First-principles data

clean RuAl(110) surface, surface Ru atom (bonded to 6 Al and 4 Ru, and to O and C of the adsorbate; 0.1 Å above the adsorbate-free surface's top heavy atom; one of 2 alike) beside reacted Mo(CO)6 (split into C5MoO5 (on Al and Ru) and CO (on Al and Ru)), coverage 1.00 per nm² by r2SCAN ΔSCF on r2SCAN+rVV10 geometries (remark: its lab check passed, but had no case like this; its calibration, in a metal, may not carry over; other products may be lower) -> core-level Ru 3d5/2 binding energy (from the Fermi level, calibrated to one measured line) 278.89 eV
hydrogenated amorphous silicon carbonitride (SiCN:H) with 39% H (modelled as Si36N22C28H54), reaction Si-C + CH3OH → Si-OCH3 + H-C of one molecule with one Si-C bond, lowest found in a search over such bonds by PBE0-D3(BJ) on r2SCAN+rVV10 geometries (remark: barely checked against measurements; the glass is a bond-switching model; probably about 0.2 eV too low, to judge by coupled cluster on molecules) -> transition-state energy (relative to the free gas and the empty glass) 0.40 eV
Sn_Rh substitutional defect in the outermost plane of the stepped Rh(211) facet by RPBE on rescaled rev-vdW-DF2 geometries (remark: the same calculation in rev-vdW-DF2 missed its lab check on pure metals) -> substitution energy (Sn taken from solid α-Sn, Rh returned to solid Rh) -2.21 eV, segregation energy (from the like site 4.5 Å deep, negative if this site is favored) -1.86 eV
diamond cubic Si in Fd-3m, Pt on Si's site next to interstitial C, charge -1, spin 1/2, about Cs symmetry, nucleus: Si with 1 C at 1.87 Å, 3 Si at 2.30 to 2.51 Å and 1 Pt at 2.40 Å, 1.87 Å from the atom with the most spin, mean of 2 alike by HSE06 -> net spin on the atom (in its Voronoi cell) 0.009 electrons, net s spin on the atom (in its PAW sphere) -0.003 electrons, net p spin on the atom (in its PAW sphere) -0.011 electrons, net d spin on the atom (in its PAW sphere) 0.011 electrons
hexagonal GaN, Co-on-Ga substitution, charge -1, spin 3/2, about C3v symmetry, nucleus: Ga with 4 N at 1.95 to 1.97 Å, 5.17 Å from the atom with the most spin by r2SCAN on HSE06 geometries (remark: the isotropic part lacks core polarization; in a test radical the isotropic part was over 25% off the all-electron value) -> isotropic ⁶⁹Ga hyperfine coupling a -1.00 MHz, axial ⁶⁹Ga hyperfine coupling b (A∥ = a + 2b) 0.14 MHz
clean (110) surface of GaAs, reaction P (adatom) + As (top layer) → P (top layer) + As (adatom) (incorporation of an adatom), 1.35 nm² cell by r2SCAN+rVV10 -> Bader charge of the P atom (as an adatom) -0.36 e, Bader charge of the P atom (in the top layer) -0.65 e
SrTiO3 crystallized in a perovskite lattice, (110) film at 0% biaxial strain, space group R3c, pseudocubic axes a ≤ b by r2SCAN+rVV10 (remark: not checked against measurements; functionals disagree on how polar it is; the cell is polar, so this may be a frozen ferroelectric's response; its symmetry isn't settled; omits the quantum motion that keeps real SrTiO3 non-polar) -> ionic polarization from formal charges 8.7 μC/cm²
α-quartz SiO2 in P3_221, Ga-on-Si substitution next to a N-on-O substitution, charge 0, spin 1, about C1 symmetry, nucleus: O with 2 Si at 1.59 to 1.62 Å, 2.67 Å from the atom with the most spin by r2SCAN on HSE06 geometries -> quadrupole coupling eQVzz/h of ¹⁷O -4.95 MHz, net spin on the atom (in its Voronoi cell) 0.044 electrons
amorphous InGaZnO_x (In/Ga/Zn molar ratio 4/2/3), O atom (bonded to 3 In and 1 Zn at 2.00 to 2.23 Å), defect-free, quenched sample 5 by r2SCAN (remark: such values missed their lab check; a learned potential made the glass; the sign means little, as η is near 1) -> quadrupole coupling C_Q of ¹⁷O -2.40 MHz, field-gradient asymmetry η 0.97
hydroxylated m-ZrO2(-111) slab with 4.5 bridge-bonded OH per nm² of surface, C atom (in C2H5S; bonded to 3 H and C) of the adsorbed product of the step OH* + EtSH → SEt* + H2O, coverage 0.75 per nm² by r2SCAN on r2SCAN+rVV10 geometries (remark: the product may have lower forms) -> Bader charge of C (ground state) 0.02 e, Bader charge of C (with the core hole, counting its charge) -1.09 e, adsorbate's gain of Bader electrons with the core hole (which overstates the charge transfer) 0.17
SiH2Cl2 + AlI3 → SiH2ClI + AlClI2 (gas-phase ligand exchange) by ωB97M-V//ωB97X-D3(BJ) (remark: not checked against measurements) -> reaction enthalpy at 298 K 6.8 kJ/mol, Gibbs energy of reaction at 100 °C and 1 bar -0.3 kJ/mol, Gibbs energy of reaction at 200 °C and 1 bar -2.4 kJ/mol, Gibbs energy of reaction at 300 °C and 1 bar -4.7 kJ/mol, Gibbs energy of reaction at 400 °C and 1 bar -6.9 kJ/mol
a-In-Ga-O (cation ratio In:Ga = 1:5), Ga atom (bonded to 4 O; 3.49 Å from the defect) at interstitial H (charge -1; as H on metal; nearest metals Ga at 1.7 Å, In at 2.0 Å, Ga at 3.1 Å, Ga at 3.2 Å and Ga at 3.2 Å) by r2SCAN (remark: not checked against measurements; a learned potential made the glass; usually not the lowest form at this charge; includes a lasting rearrangement of the glass; without the cell's charged background, about 0.2 eV higher per unit of positive charge; with the core hole its sign may differ) -> initial-state Ga 1s binding-energy shift (relative to its element's mean in the defect-free film) 0.39 eV, initial-state Ga 1s binding-energy shift (relative to the same atom without the defect) 0.03 eV